DFT-PBE predicts that TaNb3As2P2 (space group Cm) has a bulk modulus of 177 GPa. PET-MAD-S 1.6 (machine-learned potential) predicts that pyrite-type OsS2 (space group Pa-3) has a bulk modulus of 177 GPa.